crystal  case  method  remark  minimum Cl(molecule)–Ta(surface) distance [Å]  z(Mo, precursor) − z(top heavy atom, undisturbed layer) [Å]  Bader net charge of the adsorbate [e]
bare c-TaN(100) (distorted)  MoCl5 adsorbed on a full inhibitor layer of (dimethylamino)trimethylsilane (bound by SiMe3(NMe2) → SiC5H14N* + ½ H2; 1.9 per nm²), less one molecule per cell,, cell footprint 1.54 nm²  r2SCAN+rVV10  its electronic state is in doubt; the ideal slab's distortion is peculiar to this cell  2.42  -2.8  -1.85